Simulation summary

* Mg4ZnSSe4 (P1), -3% strain along the [001] axis, no transverse cell relaxation: DFT (PBEsol) CBM effective mass 0.18 m_0